Relaxed structures from a DFT study of AlI3 adsorbed on Al-terminated γ-TiAl(110) precovered with 6.6 I per nm²

They can include metastable forms and reference structures, such as a clean host or a free molecule. Learned potentials proposed many of the starting structures, and made any amorphous part.

A slab (Al49I12Ti36), relaxed in rev-vdW-DF2 with the first 48 atoms held:
97
Lattice="12.1905 0 0 -4.0635 11.2331 0 0 0 30" pbc="T T F"
Al 0 1.404 6
Al 4.064 1.404 6
Al 8.127 1.404 6
Al 0 4.212 6
Al 4.064 4.212 6
Al 8.127 4.212 6
Al 0 7.021 6
Al 4.064 7.021 6
Al 8.127 7.021 6
Al 0 9.829 6
Al 4.064 9.829 6
Al 8.127 9.829 6
Ti 2.032 0 7.404
Ti 6.095 0 7.404
Ti 10.159 0 7.404
Ti 2.032 2.808 7.404
Ti 6.095 2.808 7.404
Ti 10.159 2.808 7.404
Ti -2.032 5.617 7.404
Ti 2.032 5.617 7.404
Ti 6.095 5.617 7.404
Ti -2.032 8.425 7.404
Ti 2.032 8.425 7.404
Ti 6.095 8.425 7.404
Al 0 1.404 8.808
Al 4.064 1.404 8.808
Al 8.127 1.404 8.808
Al 0 4.212 8.808
Al 4.064 4.212 8.808
Al 8.127 4.212 8.808
Al 0 7.021 8.808
Al 4.064 7.021 8.808
Al 8.127 7.021 8.808
Al 0 9.829 8.808
Al 4.064 9.829 8.808
Al 8.127 9.829 8.808
Ti 2.032 0 10.212
Ti 6.095 0 10.212
Ti 10.159 0 10.212
Ti 2.032 2.808 10.212
Ti 6.095 2.808 10.212
Ti 10.159 2.808 10.212
Ti -2.032 5.617 10.212
Ti 2.032 5.617 10.212
Ti 6.095 5.617 10.212
Ti -2.032 8.425 10.212
Ti 2.032 8.425 10.212
Ti 6.095 8.425 10.212
Al 8.131 1.349 11.613
Al 0.005 1.442 11.572
Al 4.06 1.386 11.628
Al 4.068 4.232 11.616
Al 8.123 4.174 11.572
Al -0.005 4.269 11.614
Al 8.13 7.017 11.584
Al 8.123 9.831 11.584
Al 4.066 7.033 11.723
Al -0.007 7.059 11.7
Al -0.005 9.815 11.723
Al 4.072 9.79 11.698
Ti 10.159 2.808 12.887
Ti 6.176 5.569 12.949
Ti 1.95 0.043 12.952
Ti 6.119 2.704 12.982
Ti 2.008 2.918 12.983
Ti 10.074 5.638 12.997
Ti -2.145 8.433 13.045
Ti 6.206 8.415 13.045
Ti 6.18 11.211 12.996
Ti 2.01 5.69 13.096
Ti 2.05 11.158 13.082
Ti 2.034 8.428 13.21
Al 4.223 4.253 14.314
Al 8.325 1.278 14.394
Al -0.053 1.416 14.355
Al 3.881 1.364 14.369
Al 8.186 4.198 14.357
Al -0.204 4.336 14.397
Al 8.1 6.98 14.5
Al 8.148 9.867 14.507
Al 5.224 6.948 15.033
Al -1.171 9.898 15.04
Al -1.139 7.011 15.08
Al 5.199 9.838 15.076
I 1.632 10.162 15.638
I 2.441 6.688 15.675
I 8.076 2.757 16.653
I 0.029 2.855 16.652
I 4.046 2.681 16.861
I 6.924 6.623 17.121
I -2.9 10.215 17.112
I -0.938 6.688 17.606
I 4.982 10.167 17.598
I 0.686 10.732 19.465
Al 4.204 1.952 19.611
I 6.057 3.48 20.333
I 1.878 2.513 20.364

A slab (Al49I12Ti36), relaxed in rev-vdW-DF2 with the first 48 atoms held:
97
Lattice="12.1905 0 0 -4.0635 11.2331 0 0 0 30" pbc="T T F"
Al 0 1.404 6
Al 4.064 1.404 6
Al 8.127 1.404 6
Al 0 4.212 6
Al 4.064 4.212 6
Al 8.127 4.212 6
Al 0 7.021 6
Al 4.064 7.021 6
Al 8.127 7.021 6
Al 0 9.829 6
Al 4.064 9.829 6
Al 8.127 9.829 6
Ti 2.032 0 7.404
Ti 6.095 0 7.404
Ti 10.159 0 7.404
Ti 2.032 2.808 7.404
Ti 6.095 2.808 7.404
Ti 10.159 2.808 7.404
Ti -2.032 5.617 7.404
Ti 2.032 5.617 7.404
Ti 6.095 5.617 7.404
Ti -2.032 8.425 7.404
Ti 2.032 8.425 7.404
Ti 6.095 8.425 7.404
Al 0 1.404 8.808
Al 4.064 1.404 8.808
Al 8.127 1.404 8.808
Al 0 4.212 8.808
Al 4.064 4.212 8.808
Al 8.127 4.212 8.808
Al 0 7.021 8.808
Al 4.064 7.021 8.808
Al 8.127 7.021 8.808
Al 0 9.829 8.808
Al 4.064 9.829 8.808
Al 8.127 9.829 8.808
Ti 2.032 0 10.212
Ti 6.095 0 10.212
Ti 10.159 0 10.212
Ti 2.032 2.808 10.212
Ti 6.095 2.808 10.212
Ti 10.159 2.808 10.212
Ti -2.032 5.617 10.212
Ti 2.032 5.617 10.212
Ti 6.095 5.617 10.212
Ti -2.032 8.425 10.212
Ti 2.032 8.425 10.212
Ti 6.095 8.425 10.212
Al -0.007 1.441 11.564
Al 4.065 1.393 11.642
Al 8.146 1.357 11.607
Al 4.059 4.222 11.643
Al 8.134 4.173 11.575
Al -0.015 4.268 11.602
Al 8.136 7.011 11.578
Al 8.116 9.831 11.57
Al 4.065 7.02 11.742
Al -0.019 7.073 11.684
Al -0.006 9.832 11.744
Al 4.085 9.779 11.687
Ti 10.187 2.811 12.922
Ti 1.89 0.04 12.951
Ti 6.161 2.703 12.983
Ti 1.944 2.91 12.983
Ti 6.213 5.58 12.953
Ti 10.094 5.621 12.998
Ti -2.162 8.426 13.032
Ti 6.225 8.419 13.037
Ti 6.183 11.231 12.992
Ti 1.936 5.693 13.081
Ti 2.129 11.154 13.078
Ti 2.026 8.428 13.203
Al 3.883 1.233 14.326
Al 4.235 4.37 14.334
Al 8.319 1.31 14.405
Al -0.033 1.451 14.35
Al 8.183 4.197 14.371
Al -0.161 4.28 14.423
Al 8.113 6.98 14.496
Al 8.121 9.869 14.505
Al 5.268 6.958 15.04
Al 5.144 9.833 15.037
Al -1.236 9.883 15.041
Al -1.103 7.014 15.051
I 2.427 6.72 15.615
I 1.579 10.184 15.634
I 4.044 2.789 16.545
I 8.106 2.774 16.694
I -0.015 2.952 16.929
I 6.921 6.634 17.146
I -3.012 10.206 17.086
I -0.939 6.823 17.582
I 4.928 10.137 17.568
I 2.709 5.429 19.307
Al 1.116 3.479 19.523
I 2.316 1.334 20.054
I -1.039 3.912 20.719

A slab (Al49I12Ti36), relaxed in rev-vdW-DF2 with the first 48 atoms held:
97
Lattice="12.1905 0 0 -4.0635 11.2331 0 0 0 30" pbc="T T F"
Al 0 1.404 6
Al 4.064 1.404 6
Al 8.127 1.404 6
Al 0 4.212 6
Al 4.064 4.212 6
Al 8.127 4.212 6
Al 0 7.021 6
Al 4.064 7.021 6
Al 8.127 7.021 6
Al 0 9.829 6
Al 4.064 9.829 6
Al 8.127 9.829 6
Ti 2.032 0 7.404
Ti 6.095 0 7.404
Ti 10.159 0 7.404
Ti 2.032 2.808 7.404
Ti 6.095 2.808 7.404
Ti 10.159 2.808 7.404
Ti -2.032 5.617 7.404
Ti 2.032 5.617 7.404
Ti 6.095 5.617 7.404
Ti -2.032 8.425 7.404
Ti 2.032 8.425 7.404
Ti 6.095 8.425 7.404
Al 0 1.404 8.808
Al 4.064 1.404 8.808
Al 8.127 1.404 8.808
Al 0 4.212 8.808
Al 4.064 4.212 8.808
Al 8.127 4.212 8.808
Al 0 7.021 8.808
Al 4.064 7.021 8.808
Al 8.127 7.021 8.808
Al 0 9.829 8.808
Al 4.064 9.829 8.808
Al 8.127 9.829 8.808
Ti 2.032 0 10.212
Ti 6.095 0 10.212
Ti 10.159 0 10.212
Ti 2.032 2.808 10.212
Ti 6.095 2.808 10.212
Ti 10.159 2.808 10.212
Ti -2.032 5.617 10.212
Ti 2.032 5.617 10.212
Ti 6.095 5.617 10.212
Ti -2.032 8.425 10.212
Ti 2.032 8.425 10.212
Ti 6.095 8.425 10.212
Al 4.072 1.397 11.604
Al 8.11 1.353 11.582
Al -0.008 4.191 11.573
Al 8.114 4.208 11.594
Al -0.013 6.954 11.627
Al 8.149 7.041 11.571
Al -0.021 9.822 11.632
Al 4.063 9.803 11.557
Al 0.005 1.429 11.661
Al 4.08 4.246 11.653
Al 4.062 7.058 11.674
Al 8.174 9.896 11.684
Ti 6.121 2.712 12.894
Ti 6.174 5.761 12.924
Ti -2.04 8.302 12.932
Ti 2.017 11.113 13.04
Ti 10.09 0.037 13.081
Ti 2.091 0.177 13.124
Ti 9.927 2.761 13.106
Ti 10.044 5.52 13.089
Ti 2.074 5.627 13.131
Ti 1.867 8.343 13.097
Ti 6.29 8.504 13.126
Ti 2.24 2.862 13.223
Al -0.023 4.117 14.101
Al 4.053 9.694 14.107
Al -0.077 1.452 14.374
Al -0.386 9.774 14.365
Al 4.362 1.433 14.475
Al 7.618 4.187 14.478
Al 4.284 7.04 14.534
Al 7.957 1.341 14.582
Al 4.775 4.233 14.576
Al -0.182 6.951 14.565
Al 8.185 7.01 14.622
Al -3.29 9.743 14.706
I 9.982 4.14 15.733
I 2.382 4.4 15.715
I 6.434 9.987 15.659
Al 2.121 0.776 15.8
I 1.844 9.689 15.753
I 6.236 4.229 16.856
I 8.167 1.06 17.231
I 0.027 6.671 17.211
I 4.149 7.359 17.188
I -2.035 9.723 17.2
I 0.081 1.771 17.266
I 8.144 7.001 17.323
I 4.171 1.458 17.376

A slab (Al49I12Ti36), relaxed in rev-vdW-DF2 with the first 48 atoms held:
97
Lattice="12.1905 0 0 -4.0635 11.2331 0 0 0 30" pbc="T T F"
Al 0 1.404 6
Al 4.064 1.404 6
Al 8.127 1.404 6
Al 0 4.212 6
Al 4.064 4.212 6
Al 8.127 4.212 6
Al 0 7.021 6
Al 4.064 7.021 6
Al 8.127 7.021 6
Al 0 9.829 6
Al 4.064 9.829 6
Al 8.127 9.829 6
Ti 2.032 0 7.404
Ti 6.095 0 7.404
Ti 10.159 0 7.404
Ti 2.032 2.808 7.404
Ti 6.095 2.808 7.404
Ti 10.159 2.808 7.404
Ti -2.032 5.617 7.404
Ti 2.032 5.617 7.404
Ti 6.095 5.617 7.404
Ti -2.032 8.425 7.404
Ti 2.032 8.425 7.404
Ti 6.095 8.425 7.404
Al 0 1.404 8.808
Al 4.064 1.404 8.808
Al 8.127 1.404 8.808
Al 0 4.212 8.808
Al 4.064 4.212 8.808
Al 8.127 4.212 8.808
Al 0 7.021 8.808
Al 4.064 7.021 8.808
Al 8.127 7.021 8.808
Al 0 9.829 8.808
Al 4.064 9.829 8.808
Al 8.127 9.829 8.808
Ti 2.032 0 10.212
Ti 6.095 0 10.212
Ti 10.159 0 10.212
Ti 2.032 2.808 10.212
Ti 6.095 2.808 10.212
Ti 10.159 2.808 10.212
Ti -2.032 5.617 10.212
Ti 2.032 5.617 10.212
Ti 6.095 5.617 10.212
Ti -2.032 8.425 10.212
Ti 2.032 8.425 10.212
Ti 6.095 8.425 10.212
Al -0.006 1.441 11.564
Al 4.065 1.393 11.642
Al 8.146 1.357 11.607
Al 4.059 4.223 11.642
Al 8.134 4.173 11.575
Al -0.015 4.268 11.601
Al 8.136 7.012 11.578
Al 8.116 9.831 11.57
Al 4.065 7.02 11.742
Al -0.018 7.073 11.684
Al -0.006 9.832 11.743
Al 4.085 9.78 11.688
Ti 10.188 2.811 12.923
Ti 1.893 0.041 12.95
Ti 6.16 2.704 12.982
Ti 1.944 2.911 12.982
Ti 6.213 5.581 12.953
Ti 10.095 5.621 12.998
Ti -2.161 8.426 13.032
Ti 6.225 8.42 13.038
Ti 6.184 11.231 12.993
Ti 1.936 5.694 13.081
Ti 2.125 11.155 13.078
Ti 2.026 8.429 13.204
Al 3.881 1.237 14.327
Al -0.032 1.451 14.35
Al 4.234 4.37 14.335
Al 8.318 1.309 14.405
Al 8.183 4.197 14.371
Al -0.161 4.28 14.422
Al 8.114 6.981 14.496
Al 8.123 9.869 14.504
Al 5.269 6.959 15.042
Al 5.147 9.834 15.039
Al -1.231 9.884 15.039
Al -1.102 7.014 15.05
I 2.427 6.719 15.617
I 1.584 10.185 15.636
I 4.05 2.789 16.548
I 8.112 2.775 16.694
I -0.01 2.947 16.927
I 6.923 6.633 17.148
I -3.005 10.203 17.085
I -0.941 6.817 17.582
I 4.934 10.139 17.571
I 2.706 5.425 19.313
Al 1.115 3.472 19.524
I 2.316 1.33 20.06
I -1.047 3.904 20.711

A slab (Al49I12Ti36), relaxed in rev-vdW-DF2 with the first 48 atoms held:
97
Lattice="12.1905 0 0 -4.0635 11.2331 0 0 0 30" pbc="T T F"
Al 0 1.404 6
Al 4.064 1.404 6
Al 8.127 1.404 6
Al 0 4.212 6
Al 4.064 4.212 6
Al 8.127 4.212 6
Al 0 7.021 6
Al 4.064 7.021 6
Al 8.127 7.021 6
Al 0 9.829 6
Al 4.064 9.829 6
Al 8.127 9.829 6
Ti 2.032 0 7.404
Ti 6.095 0 7.404
Ti 10.159 0 7.404
Ti 2.032 2.808 7.404
Ti 6.095 2.808 7.404
Ti 10.159 2.808 7.404
Ti -2.032 5.617 7.404
Ti 2.032 5.617 7.404
Ti 6.095 5.617 7.404
Ti -2.032 8.425 7.404
Ti 2.032 8.425 7.404
Ti 6.095 8.425 7.404
Al 0 1.404 8.808
Al 4.064 1.404 8.808
Al 8.127 1.404 8.808
Al 0 4.212 8.808
Al 4.064 4.212 8.808
Al 8.127 4.212 8.808
Al 0 7.021 8.808
Al 4.064 7.021 8.808
Al 8.127 7.021 8.808
Al 0 9.829 8.808
Al 4.064 9.829 8.808
Al 8.127 9.829 8.808
Ti 2.032 0 10.212
Ti 6.095 0 10.212
Ti 10.159 0 10.212
Ti 2.032 2.808 10.212
Ti 6.095 2.808 10.212
Ti 10.159 2.808 10.212
Ti -2.032 5.617 10.212
Ti 2.032 5.617 10.212
Ti 6.095 5.617 10.212
Ti -2.032 8.425 10.212
Ti 2.032 8.425 10.212
Ti 6.095 8.425 10.212
Al 0.007 1.421 11.626
Al 4.071 1.384 11.608
Al 8.122 1.414 11.649
Al 4.066 4.229 11.633
Al 8.115 4.195 11.569
Al 0.008 6.998 11.648
Al 4.066 7.019 11.62
Al 8.111 7.008 11.6
Al 0.007 9.811 11.567
Al 4.067 9.843 11.564
Al 8.123 9.835 11.55
Al 0.026 4.239 11.72
Ti 2.063 2.743 12.972
Ti 6.07 0.042 13.119
Ti 10.192 0.095 13.101
Ti 6.002 2.79 13.105
Ti 10.207 2.823 13.087
Ti 6.101 5.602 13.069
Ti 10.084 5.621 13.059
Ti -2.107 8.351 13.072
Ti 2.097 8.399 13.134
Ti 6.115 8.393 13.064
Ti -2.012 11.212 13.06
Ti 2.06 5.721 13.199
Al 8.097 4.169 14.142
Al -0.008 9.742 14.123
Al 8.11 9.829 14.103
Al 4.114 9.861 14.115
Al 3.821 4.193 14.324
Al -0.11 6.969 14.417
Al 4.219 7.03 14.445
Al 3.93 1.423 14.603
Al 0.124 1.455 14.575
Al 8.148 1.47 14.556
Al 8.114 6.972 14.575
Al 1.018 4.003 14.994
I 10.519 4.261 15.59
I -2.081 9.836 15.819
I 2.093 9.99 15.838
I 5.961 4.206 15.869
Al 2.082 6.355 15.907
I 6.124 9.888 15.862
I 8.183 1.54 17.207
I 8.164 6.939 17.233
I -0.063 1.213 17.256
I 4.081 1.198 17.261
I -0.019 7.323 17.306
I 4.158 7.266 17.357
I 1.981 4.177 17.521

A slab (Al48I9Ti36), relaxed in rev-vdW-DF2 with the first 48 atoms held:
93
Lattice="12.1905 0 0 -4.0635 11.2331 0 0 0 30" pbc="T T F"
Al 0 1.404 6
Al 4.064 1.404 6
Al 8.127 1.404 6
Al 0 4.212 6
Al 4.064 4.212 6
Al 8.127 4.212 6
Al 0 7.021 6
Al 4.064 7.021 6
Al 8.127 7.021 6
Al 0 9.829 6
Al 4.064 9.829 6
Al 8.127 9.829 6
Ti 2.032 0 7.404
Ti 6.095 0 7.404
Ti 10.159 0 7.404
Ti 2.032 2.808 7.404
Ti 6.095 2.808 7.404
Ti 10.159 2.808 7.404
Ti -2.032 5.617 7.404
Ti 2.032 5.617 7.404
Ti 6.095 5.617 7.404
Ti -2.032 8.425 7.404
Ti 2.032 8.425 7.404
Ti 6.095 8.425 7.404
Al 0 1.404 8.808
Al 4.064 1.404 8.808
Al 8.127 1.404 8.808
Al 0 4.212 8.808
Al 4.064 4.212 8.808
Al 8.127 4.212 8.808
Al 0 7.021 8.808
Al 4.064 7.021 8.808
Al 8.127 7.021 8.808
Al 0 9.829 8.808
Al 4.064 9.829 8.808
Al 8.127 9.829 8.808
Ti 2.032 0 10.212
Ti 6.095 0 10.212
Ti 10.159 0 10.212
Ti 2.032 2.808 10.212
Ti 6.095 2.808 10.212
Ti 10.159 2.808 10.212
Ti -2.032 5.617 10.212
Ti 2.032 5.617 10.212
Ti 6.095 5.617 10.212
Ti -2.032 8.425 10.212
Ti 2.032 8.425 10.212
Ti 6.095 8.425 10.212
Al 4.07 1.395 11.597
Al -0.016 4.175 11.635
Al 4.073 4.205 11.619
Al 8.136 4.236 11.585
Al -0.004 7.004 11.576
Al 4.068 7.018 11.572
Al 0.001 9.84 11.621
Al 8.118 9.815 11.585
Al 4.072 9.866 11.631
Al -0.015 1.353 11.656
Al 8.136 1.445 11.654
Al 8.131 7.044 11.695
Ti 2.037 5.6 12.921
Ti 2.027 8.409 12.852
Ti 6.08 0.109 12.987
Ti 2.059 2.645 12.988
Ti 10.203 2.791 13.144
Ti 6.034 2.885 13.114
Ti -1.924 5.65 13.127
Ti 6.002 5.695 13.109
Ti -1.941 11.153 13.146
Ti 10.078 0.002 13.158
Ti -1.851 8.396 13.169
Ti 5.901 8.429 13.168
Al 8.128 4.281 14.139
Al 8.121 9.74 14.124
Al 0.238 6.996 14.31
Al 3.834 7.004 14.306
Al 0.379 4.167 14.352
Al 3.681 4.187 14.384
Al 8.144 7.047 14.517
Al 3.564 9.827 14.521
Al 0.122 1.359 14.594
Al 4.131 1.381 14.63
Al 7.951 1.423 14.62
Al 0.697 9.811 14.703
I 10.351 4.24 15.823
I 5.909 4.386 15.813
I -1.776 9.77 15.787
I 5.94 9.849 15.834
I 2.086 9.121 16.999
I 0.069 1.371 17.217
I 8.057 1.548 17.235
I 3.993 1.583 17.24
I 8.159 7.042 17.195
